Computed values

Within r2SCAN meta-GGA, an In atom (neighbours O at 2.03, 2.05, 2.22, 2.26, 2.27 and 2.60 Å; nearest metal Zn at 3.13 Å; 4.59 Å from the defect) at an O vacancy holding one H (charge 0; as H on metal; the missing O was bonded to 2 In and 1 Ga; nearest metals In at 1.7 Å, In at 2.1 Å, Ga at 2.9 Å, Zn at 3.0 Å and Ga at 3.1 Å) in low-density a-InGaZnO$_4$ model with ρ = 5.53 g·cm⁻³ (remark: a learned potential made the glass; it may ionize in a larger cell; this form is never the stable one in HSE06) is found to have a local s spin magnetization inside the PAW sphere of 0.003 electrons, a p contribution to the atom's net spin in its projector augmented-wave (PAW) sphere of 0.000 electrons and a n$_d$↑ − n$_d$↓ in the atom's PAW sphere of 0.000 electrons.
Within r2SCAN meta-GGA, an In atom (neighbours O at 2.04, 2.13, 2.15 and 2.21 Å; nearest metal In at 3.14 Å; 3.73 Å from the defect) with the most spin in its sphere at an O vacancy holding one H (charge 0; as H on metal; the missing O was bonded to 4 In; nearest metals In at 2.0 Å, In at 2.3 Å, In at 2.4 Å, Ga at 3.4 Å and Ga at 3.6 Å) in amorphous In-Ga oxide (In:Ga = 1:2) (remark: a learned potential made the glass; it may ionize in a larger cell; this form is never the stable one in HSE06) is found to have a local s spin magnetization inside the PAW sphere of 0.094 electrons, a p contribution to the atom's net spin in its projector augmented-wave (PAW) sphere of 0.014 electrons and a n$_d$↑ − n$_d$↓ in the atom's PAW sphere of -0.002 electrons.